Simulation summary

[r2SCAN+U] FeAl7W8O32 in Cm: V/N = 10.0 Å3/atom